DFT results

## m-HfO2(010) with TiN(001) top and bottom electrodes, O atom (bonded to 3 Hf at 2.10 to 2.45 Å and 1 La at 2.29 Å; bonded to the added La; 3.2 Å into the monoclinic HfO2(010) from the electrode's outer plane) at La on Ti's site (1.0 Å outside the electrode's outer plane) in a stack
r2SCAN results
remark: one small model of the interface; the stack has a lower, rebuilt form; includes a wider rearrangement of the stack
Bader charge of O (ground state): -1.35 e
gain of electrons on the atom with a core hole (in the bands within about 1 eV of the Fermi level): 0.00

## non-crystalline In–Ga–Zn oxide with [In]:[Ga]:[Zn] = 3:1:2, Ga atom (with a share of the trapped electrons; neighbours O at 1.90, 1.94 and 1.95 Å; nearest metal Zn at 2.49 Å; 1.61 Å from the defect) at an O vacancy with one H 3.6 Å away (charge -1; as H on metal; the missing O was bonded to 3 In and 1 Ga; the metals nearest to the vacant site are Zn at 1.5 Å, Ga at 1.6 Å, In at 2.5 Å, Zn at 2.8 Å and Zn at 3.5 Å)
HSE06 on r2SCAN geometries results
remark: such values missed their lab check; a learned potential made the glass; it may ionize in a larger cell; metals trap two of the electrons, and in HSE06 such forms are almost never as stable as charge +1
quadrupole coupling C_Q of ⁷¹Ga: -18.7 MHz
field-gradient asymmetry η: 0.42

## clean In0.5Ga0.5As(110), N atom (bonded to 2 H and C, and to Ga of the surface) of intact adsorbed aniline, surface coverage 0.69 nm⁻²
r2SCAN+rVV10 results
remark: the alloy is an ordered stand-in
shortest bond length N-H: 1.02 Å
longest bond length N-H: 1.03 Å
bond length N-C: 1.43 Å
bond length N-Ga (to the surface): 2.21 Å
height above the adsorbate-free surface's top heavy atom: 1.1 Å

## gas-phase oxygen transfer Rh(C2H4)2(acac) + N2O → RhO(C2H4)2(acac) + N2, acac: acetylacetonate
ωB97M-V//ωB97X-D3(BJ) results
remark: this method missed its lab check on transition metals' reaction enthalpies
reaction enthalpy at 298 K: -30.9 kJ/mol
Gibbs energy of reaction at 100 °C and 1 bar: -42.8 kJ/mol
Gibbs energy of reaction at 200 °C and 1 bar: -46.0 kJ/mol
Gibbs energy of reaction at 300 °C and 1 bar: -49.4 kJ/mol
Gibbs energy of reaction at 400 °C and 1 bar: -52.9 kJ/mol